[WC] PbBF5 [Pmn21], on the lattice of BaBF5: calculated minimum direct band gap = 5.199 eV